| crystal | theory | energy change from the start [eV] |
|---|---|---|
| WS2: monolayer WS2 with 3 W removed, structure 1c3a2a | PBEsol | -0.61 |
| HfO2: polar orthorhombic HfO2 with 1 Al and 3 H added, and 1 Hf removed, structure 91989b | PBEsol | -0.89 |
| C: diamond with 1 S, 2 Si and 1 H added, and 3 C removed, in charge state −1, structure fa4e2e | PBEsol | 0.01 |
| GaN: the GaN(10−10) surface with 2 O and 1 H added, and 1 N removed, structure 38a25d | r²SCAN | -0.65 |
| SiO2: α-quartz with 1 O and 1 P added, and 1 Si removed, in charge state +1, structure b6f002 | PBEsol | -2.35 |
| SiC: 4H-SiC with 3 N added and 1 C removed, structure 02124e | PBEsol | -0.87 |
| AlN: AlN with 1 C, 1 Sc and 3 H added, and 1 Al removed, structure 2a212d | PBEsol | -0.53 |
| In2O3: In2O3 with 1 Ga, 1 O and 1 H added, and 1 In removed, in charge state +1, structure fe0f39 | r²SCAN | -0.63 |
| Si: silicon with 1 H added and 2 Si removed, in charge state −1, structure 51ef01 | PBEsol | -1.20 |
| TiN: the TiN(001) surface with 1 Cl, 1 O and 1 Ti added, structure e02017 | PBEsol | -1.41 |
| Al2O3: α-Al2O3 with 3 H added, in charge state +1, structure b10630 | PBEsol | 1.05 |
| Cu: the Cu(111) surface with 2 Si and 2 H added, structure 59b7ce | PBEsol | -1.19 |
| ZrO2: monoclinic ZrO2 with 2 N and 3 H added, in charge state +1, structure 80b3bc | r²SCAN | 0.05 |
| Ge: germanium with 4 O and 1 Sn added, and 1 Ge removed, structure 93d648 | r²SCAN | -1.70 |
| CdTe defect with Δn_As = +1, Δn_Se = +3 and Δn_Te = −3 (q = +1, config. 054291) | PBEsol | 0.43 |
| GaAs: GaAs with 1 As, 1 Zn and 1 H added, and 2 Ga removed, in charge state −2, structure 2443e4 | r²SCAN | -3.75 |
| Ru: the Ru(0001) surface with 1 C and 3 O added, structure 8cd973 | r²SCAN | -0.68 |
| BN: monolayer hexagonal BN with 1 Al and 4 C added, and 1 B removed, structure e04f4b | r²SCAN | -8.41 |
| MgO: MgO with 1 B, 1 O and 2 H added, and 2 Mg removed, in charge state −1, structure d0785a | r²SCAN | -7.67 |
| InP: InP with 1 P, 1 Si, 1 Zn and 1 H added, and 2 In removed, structure b08dfa | PBEsol | -2.85 |
| MoSe2: monolayer MoSe2 with 3 H added and 2 Se removed, structure 9bc075 | r²SCAN | -0.13 |
| InSe: monolayer InSe with 2 O added and 1 Se removed, structure 4953d4 | PBEsol | -0.69 |